crystal	case	theory	remark	result
Ga2O3 in the amorphous state	Ga atom (bonded to 5 O; to 4 O without the defect; 3.58 Å from the defect) at interstitial H (charge -1; as H on metal; nearest metals Ga at 1.5 Å, Ga at 2.9 Å, Ga at 2.9 Å, Ga at 3.0 Å and Ga at 3.0 Å)	HSE06 on r²SCAN geometries	such values missed their lab check; a learned potential made the glass; usually not the lowest form at this charge; includes a lasting rearrangement of the glass; the sign means little, as η is near 1	quadrupole coupling C_Q of ⁷¹Ga 18.1 MHz
amorphous InGaZnO_x (In/Ga/Zn molar ratio 1/2/1)	Ga atom (bonded to 4 O; 2.43 Å from the defect) at interstitial H (charge -1; as H on metal; nearest metals Ga at 1.6 Å, Ga at 2.4 Å, Ga at 2.7 Å, Ga at 2.8 Å and Zn at 3.4 Å)	HSE06 on r²SCAN geometries	such values missed their lab check; a learned potential made the glass; usually not the lowest form at this charge	quadrupole coupling C_Q of ⁷¹Ga 20.8 MHz
amorphous InGaZnO4 of low density (5.24 g/cm³)	Ga atom (with a share of the trapped electrons; neighbours O at 1.88, 1.91 and 1.93 Å; nearest metal Zn at 2.51 Å; 1.46 Å from the defect) at an O vacancy (charge 0; the missing O was bonded to 1 In, 1 Ga and 1 Zn; nearest metals Ga at 1.5 Å, Zn at 1.7 Å, In at 2.3 Å, Zn at 3.0 Å and Zn at 3.2 Å)	r2SCAN	such values missed their lab check; a learned potential made the glass; the structure isn't a minimum in HSE06	quadrupole coupling C_Q of ⁷¹Ga 20.5 MHz; field-gradient asymmetry η 0.47
amorphous In-Ga-Zn oxide (In:Ga:Zn = 1:1:2)	Ga atom (bonded to 4 O; 3.85 Å from the defect) at an O vacancy (charge 0; the missing O was bonded to 1 In, 1 Ga and 2 Zn; nearest metals Zn at 1.6 Å, In at 1.9 Å, Zn at 2.3 Å, Ga at 2.5 Å and Zn at 3.2 Å)	LAK on r²SCAN geometries	such values missed their lab check; a learned potential made the glass; it may ionize in a larger cell; includes a lasting rearrangement of the glass	quadrupole coupling C_Q of ⁷¹Ga 12.2 MHz
indium gallium oxide (amorphous, 1 In per 5 Ga)	Ga atom (bonded to 4 O; 3.40 Å from the defect) at an O vacancy (charge +2; the missing O was bonded to 1 In and 2 Ga; nearest metals Ga at 2.0 Å, In at 2.4 Å, Ga at 2.5 Å, Ga at 3.4 Å and Ga at 3.7 Å)	LAK on r²SCAN geometries	such values missed their lab check; a learned potential made the glass; the structure isn't a minimum in HSE06; includes a lasting rearrangement of the glass	quadrupole coupling C_Q of ⁷¹Ga 12.5 MHz
gallium zinc oxide (amorphous, 2 Ga per 1 Zn)	Ga atom (bonded to 4 O at 1.81 to 1.87 Å), quenched sample no. 2, free of defects	LAK on r²SCAN geometries	such values missed their lab check; a learned potential made the glass	quadrupole coupling C_Q of ⁷¹Ga 16.0 MHz
amorphous In-Ga-Zn oxide (In:Ga:Zn = 2:1:3)	Ga atom (bonded to 4 O; 3.52 Å from the defect) at an O vacancy holding two H (charge +2; as one H on metal and a hydroxyl; the missing O was bonded to 1 In and 2 Zn; nearest metals Zn at 1.9 Å, In at 2.2 Å, Zn at 2.4 Å, In at 3.1 Å and Zn at 3.6 Å)	HSE06 on r²SCAN geometries	such values missed their lab check; a learned potential made the glass	quadrupole coupling C_Q of ⁷¹Ga 12.9 MHz
indium gallium oxide (amorphous, 1 In per 1 Ga)	Ga atom (bonded to 4 O at 1.82 to 1.95 Å), quenched sample no. 1, free of defects	r²SCAN with semicore states	such values missed their lab check; a learned potential made the glass	quadrupole coupling C_Q of ⁷¹Ga -27.7 MHz
amorphous InGaZnO_x (In/Ga/Zn molar ratio 1/1/4)	Ga atom (bonded to 4 O; 3.69 Å from the defect) at an O vacancy holding one H (charge +1; as H on metal; the missing O was bonded to 1 In, 1 Ga and 2 Zn; nearest metals Ga at 1.9 Å, Zn at 2.0 Å, In at 2.5 Å, Zn at 2.6 Å and Zn at 3.3 Å)	r2SCAN	such values missed their lab check; a learned potential made the glass	quadrupole coupling C_Q of ⁷¹Ga 11.7 MHz; field-gradient asymmetry η 0.45
indium gallium oxide (amorphous, 3 In per 1 Ga)	Ga atom (bonded to 5 O; 3.84 Å from the defect) at an O vacancy (charge +2; the missing O was bonded to 3 In and 1 Ga; nearest metals Ga at 1.9 Å, In at 2.3 Å, In at 2.5 Å, In at 2.5 Å and In at 3.4 Å)	HSE06 on r²SCAN geometries	such values missed their lab check; a learned potential made the glass; includes a lasting rearrangement of the glass	quadrupole coupling C_Q of ⁷¹Ga 17.7 MHz
amorphous InGaZnO_x (In/Ga/Zn molar ratio 2/1/2)	Ga atom (with a share of the trapped electrons; neighbours O at 1.88, 1.90 and 1.92 Å; nearest metal In at 2.59 Å; 2.57 Å from the defect) at an O vacancy holding one H (charge -1; as H on metal; the missing O was bonded to 2 Ga and 1 Zn; nearest metals Zn at 1.7 Å, Ga at 1.8 Å, Ga at 2.6 Å, Zn at 2.9 Å and In at 3.2 Å)	HSE06 on r²SCAN geometries	such values missed their lab check; a learned potential made the glass; it may ionize in a larger cell; metals trap two of the electrons, and in HSE06 such forms are almost never as stable as charge +1; includes a lasting rearrangement of the glass	quadrupole coupling C_Q of ⁷¹Ga -20.5 MHz; field-gradient asymmetry η 0.47
amorphous InGaZnO_x (In/Ga/Zn molar ratio 10/1/1)	Ga atom (bonded to 5 O; 3.44 Å from the defect) at interstitial H (charge +1; as a hydroxyl; nearest metals Zn at 2.2 Å, In at 2.5 Å, In at 2.6 Å, In at 2.7 Å and In at 2.9 Å)	HSE06 on r²SCAN geometries	such values missed their lab check; a learned potential made the glass	quadrupole coupling C_Q of ⁷¹Ga -12.3 MHz
gallium zinc oxide (amorphous, 5 Ga per 1 Zn)	Ga atom (bonded to 4 O; 3.66 Å from the defect) at an O vacancy (charge 0; the missing O was bonded to 2 Ga and 1 Zn; nearest metals Ga at 1.6 Å, Ga at 1.8 Å, Zn at 2.5 Å, Ga at 3.0 Å and Ga at 3.3 Å)	HSE06 on r²SCAN geometries	such values missed their lab check; a learned potential made the glass	quadrupole coupling C_Q of ⁷¹Ga 12.2 MHz
amorphous InGaZnO_x (In/Ga/Zn molar ratio 4/1/1)	Ga atom (bonded to 4 O; 3.72 Å from the defect) at an O vacancy (charge +2; the missing O was bonded to 3 In and 1 Zn; nearest metals In at 2.4 Å, In at 2.4 Å, In at 2.5 Å, Zn at 2.5 Å and Zn at 3.2 Å)	HSE06 on r²SCAN geometries	such values missed their lab check; a learned potential made the glass	quadrupole coupling C_Q of ⁷¹Ga -20.4 MHz
gallium zinc oxide (amorphous, 1 Ga per 1 Zn)	Ga atom (with a share of the trapped electrons; neighbours O at 1.82, 1.87 and 1.99 Å; nearest metal Zn at 2.62 Å; 1.5 Å from the defect) at an O vacancy holding one H (charge -1; as H on metal; the missing O was bonded to 1 Ga and 3 Zn; nearest metals Ga at 1.5 Å, Zn at 1.7 Å, Zn at 1.8 Å, Zn at 2.0 Å and Ga at 3.3 Å)	HSE06 on r²SCAN geometries	such values missed their lab check; a learned potential made the glass; metals trap two of the electrons, and in HSE06 such forms are almost never as stable as charge +1	quadrupole coupling C_Q of ⁷¹Ga 27.1 MHz; field-gradient asymmetry η 0.32
indium gallium oxide (amorphous, 1 In per 2 Ga)	Ga atom (neighbours O at 1.83, 1.93, 1.93 and 2.34 Å; H at 1.53 Å; nearest metal Ga at 3.00 Å; 1.53 Å from the defect) at an O vacancy holding one H (charge -1; as H on metal; the missing O was bonded to 1 In and 3 Ga; nearest metals In at 2.0 Å, Ga at 2.1 Å, Ga at 2.2 Å, Ga at 2.4 Å and Ga at 3.2 Å)	LAK on r²SCAN geometries	such values missed their lab check; a learned potential made the glass; metals trap two of the electrons, and in HSE06 such forms are almost never as stable as charge +1	quadrupole coupling C_Q of ⁷¹Ga -36.1 MHz; field-gradient asymmetry η 0.25
amorphous In-Ga-Zn oxide (In:Ga:Zn = 1:3:2)	Ga atom (bonded to 4 O; 2.71 Å from the defect) at interstitial H (charge -1; as a hydroxyl; nearest metals Zn at 2.4 Å, In at 2.7 Å, Ga at 2.7 Å, Zn at 2.7 Å and In at 2.8 Å)	r2SCAN	such values missed their lab check; a learned potential made the glass; metals trap two of the electrons, and in HSE06 such forms are almost never as stable as charge +1; includes a lasting rearrangement of the glass	quadrupole coupling C_Q of ⁷¹Ga 10.8 MHz; field-gradient asymmetry η 0.69
amorphous InGaZnO_x (In/Ga/Zn molar ratio 2/2/1)	Ga atom (bonded to 4 O at 1.80 to 1.88 Å), quenched sample no. 3, free of defects	LAK on r²SCAN geometries	such values missed their lab check; a learned potential made the glass	quadrupole coupling C_Q of ⁷¹Ga 15.7 MHz
amorphous InGaZnO_x (In/Ga/Zn molar ratio 3/1/2)	Ga atom (bonded to 4 O at 1.82 to 1.89 Å), quenched sample no. 7, free of defects	r²SCAN with semicore states	such values missed their lab check; a learned potential made the glass	quadrupole coupling C_Q of ⁷¹Ga 9.3 MHz
amorphous InGaZnO_x (In/Ga/Zn molar ratio 2/1/1)	Ga atom (bonded to 4 O; 3.71 Å from the defect) at an O vacancy (charge 0; the missing O was bonded to 3 In and 1 Zn; nearest metals Zn at 1.8 Å, In at 1.9 Å, In at 2.1 Å, In at 2.2 Å and In at 3.6 Å)	HSE06 on r²SCAN geometries	such values missed their lab check; a learned potential made the glass; includes a lasting rearrangement of the glass	quadrupole coupling C_Q of ⁷¹Ga -11.5 MHz
amorphous InGaZnO_x (In/Ga/Zn molar ratio 5/1/6)	Ga atom (bonded to 4 O; 3.24 Å from the defect) at an O vacancy (charge +2; the missing O was bonded to 2 In and 2 Zn; nearest metals Zn at 2.3 Å, In at 2.4 Å, Zn at 2.5 Å, In at 2.6 Å and Zn at 3.0 Å)	LAK on r²SCAN geometries	such values missed their lab check; a learned potential made the glass	quadrupole coupling C_Q of ⁷¹Ga 21.4 MHz